DFT results

substitutional La_Ti in the TiN(001)-electrode/a-HfO₂/TiN(001)-electrode stack, N = 8.6×10¹³ cm⁻², 0.7 Å from the electrode's outermost plane at interface 1, site with 5 N and 1 O bonds | DFT (PBEsol) (remark: one site in one model) | Bader charge of the La atom: 1.81 e
LaCl₃ (101̄0), top La atom (originally bonded to 8 Cl) carrying 1 NMe3, periodic surface cell, 1.96 nm² in area | r²SCAN+rVV10 | Bader charge of the La atom: 2.15 e | Q_Bader(ligands, total): 0.06 e | displacement of the La atom away from the surface: 0.32 Å | minimum La-surface bond length: 2.91 Å | number of bonds still linking the La atom to the surface: 8